[r²SCAN] Ti5Ge4 (Pnma): elastic constant (C11) = 255 GPa, elastic constant (C12) = 76.4 GPa, elastic constant (C13) = 77.0 GPa, elastic constant (C22) = 268 GPa, elastic constant (C23) = 80.2 GPa, elastic constant (C33) = 257 GPa
[r²SCAN] Nb4RhPt3 (P4/mmm): mean Bader charge (Nb) = 1.10 e, mean Bader charge (Rh) = -1.03 e, mean Bader charge (Pt) = -1.12 e
[r²SCAN] monoclinic Ca2MgNi2 (C2/c): mean Bader charge (Ca) = 1.26 e, mean Bader charge (Mg) = 1.08 e, mean Bader charge (Ni) = -1.80 e
[r²SCAN] orthorhombic Sc2Rh5Te (Pbam): states at the Fermi level = 0.46 per eV per atom
[r²SCAN] orthorhombic LaCu2In5 (Immm): colour CIELAB (L*) = 86, colour CIELAB (a*) = 0.00, colour CIELAB (b*) = 2, colour CIELAB (C*) = 2
[r2SCAN+rVV10] triclinic C11H9BrN2O2 (P-1): energy above hull = 278 meV/atom, cohesive energy = 5.06 eV/atom, density = 1.83 g/cm³
[r²SCAN] triclinic Mg2(SO3)(SO4) (P-1): r2SCAN gap without the coupling = 5.57 eV
[r2SCAN+U] rhombohedral FeV6Sb3O24 (R3): shear modulus = 28.5 GPa, Young's modulus = 66.7 GPa, Poisson ratio = 0.17, density = 3.47 g/cm³, hydrostatic bulk modulus = 33.7 GPa, universal anisotropy index = 0.57